Computed values

compound & case & theory & remark & result \\
\hline
aqueous Si(OH)$_3$-OSi(OH)$_3$ + H$_2$F$_3$⁻ reaction (Si–O cleavage, SiO$_2$ cluster model) & 3 extra explicit H2O, [etchant] = 1 M, associative pathway & PBE0-D3(BJ)/SMD//B3LYP-D4 & this method missed its lab check & complexation free energy at 25 °C (reactant complex minus separated reactants) -8.4 kJ/mol; free energy of the Si–F bond-forming transition state TS1 relative to the isolated reactants at 25 °C 32.9 kJ/mol; ΔG(INT) vs. separated reactants (adduct, 25 °C) 17.9 kJ/mol; relative Gibbs energy of TS2 (Si-O cleavage and H transfer, 25 °C, separated reactants = 0) 33.2 kJ/mol; product-complex free energy at 25 °C, referenced to the free reactants -18.9 kJ/mol \\
fluorine adatom on a free-standing trigonal-prismatic (2H) MoSe$_2$ monolayer & - & dielectric-dependent range-separated hybrid r2SCAN & - & highest stable charge state 1 e; lower limit of the stable charge-state range -1 e \\